Simulation summary

According to PBEsol, TiMo5Sb2 (P-4m2) (remark: without LO-TO splitting) has a maximum zone-center phonon frequency (no LO-TO splitting) of 292 cm-1.

According to HSE06, In2GaAlAs3P (Cm) (biaxially strained by +2% in the (001) plane, cell otherwise fixed) (remark: without LO-TO splitting) has a maximum zone-center phonon frequency (no LO-TO splitting) of 339 cm-1.

At the PBEsol level, LaNi2Si2 (I4/mmm) (remark: without LO-TO splitting) shows a maximum zone-center phonon frequency (no LO-TO splitting) of 340 cm-1.

At the PBEsol level, CaYB2O6 (R-3) (lattice fixed to that of BaYB2O6) (remark: without LO-TO splitting) shows a maximum zone-center phonon frequency (no LO-TO splitting) of 1153 cm-1.

According to PBEsol, Nb4Ni (Fmmm) (at 4 GPa) (remark: without LO-TO splitting) has a maximum zone-center phonon frequency (no LO-TO splitting) of 259 cm-1.

At the PET-OMat-S (machine-learned potential) level, La2IrNi2 (Immm) (remark: without LO-TO splitting) shows a maximum zone-center phonon frequency (no LO-TO splitting) of 215 cm-1.

At the r²SCAN level, NaYSeTe (I212121) (biaxial ε∥ = -0.8%, (001) plane) (remark: without LO-TO splitting) shows a maximum zone-center phonon frequency (no LO-TO splitting) of 227 cm-1.

According to PBEsol, TiVW2N2 (Imm2) (remark: without LO-TO splitting) has a maximum zone-center phonon frequency (no LO-TO splitting) of 688 cm-1.